DFT results

the Σ5 (210)[001] symmetric tilt grain boundary in fcc Cu (pulled along its normal at 0 K with the lateral lattice held, 30-site bicrystal 3.6 Å across at its narrowest with boundaries 12 Å apart, 520 eV cutoff, strain counted from the clean bicrystal's length) was studied in DFT (r2SCAN), where its distance between the Cu-Cu neighbours that the load stretches most (at 0% strain) equals 2.66 Å and its maximum void radius (center to nearest nucleus) at 0% strain equals 2.0 Å.